Calculated properties

NbMoO4 [Pca21] by r2SCAN+U → bulk modulus 169 GPa
Nb2S [P4/nmm, No. 129] by r2SCAN meta-GGA → bulk modulus 76 GPa
BiSb [Pnma, No. 62] by r2SCAN meta-GGA → bulk modulus 21 GPa
LaRh2Pt5Al4 [I4/mmm, No. 139] by r2SCAN meta-GGA → bulk modulus 176 GPa
ZrTiMn2Ge2 [P-62m, No. 189] by r2SCAN meta-GGA → bulk modulus 113 GPa
Fe4Al5 [P4/m] by r2SCAN meta-GGA → bulk modulus 109 GPa
Zr(HPO4)F2 [C2/m, No. 12] by r2SCAN+rVV10 → bulk modulus 64 GPa
CsGeI3 [P212121] by r2SCAN meta-GGA → bulk modulus 9 GPa
Ti4Nb2Mn6Ge [R-3m] by r2SCAN meta-GGA → bulk modulus 104 GPa
Mn3RhH [P63/mmc] by r2SCAN meta-GGA → bulk modulus 112 GPa
Mg2TiNbO5N [Pbca, No. 61] by r2SCAN meta-GGA → bulk modulus 164 GPa
LaTiO3 [R-3c, No. 167] by r2SCAN+U → bulk modulus 178 GPa
Ag2MgSnSe4 [I-42m, No. 121] by r2SCAN+rVV10 → bulk modulus 52 GPa
Li2B2Se5 [C2/c, No. 15] by r2SCAN meta-GGA → bulk modulus 46 GPa
TiWO4 [C2/m, No. 12] by r2SCAN meta-GGA → bulk modulus 240 GPa
MnNiAl2 [P4/mmm, No. 123] by r2SCAN meta-GGA → bulk modulus 112 GPa
Mg4Hf2TaV2N9 [C2/m, No. 12] by r2SCAN meta-GGA → bulk modulus 209 GPa
Cs10MoAs14O3SI2 [P1] by r2SCAN+rVV10 → bulk modulus 10 GPa
LiAlB4C4 [C2/m, No. 12] by r2SCAN meta-GGA → bulk modulus 143 GPa
Pb4S3F2 [R-3m] by r2SCAN+rVV10 → bulk modulus 60 GPa
LaTaN2S [P4mm, No. 99] by r2SCAN+D4 → bulk modulus 116 GPa
Mg11V5O16 [P4/mmm, No. 123] by r2SCAN+U → bulk modulus 173 GPa
NaZrON [Pmmn] by r2SCAN+rVV10 → bulk modulus 127 GPa
MnGa2Al [P-1, No. 2] by r2SCAN meta-GGA → bulk modulus 74 GPa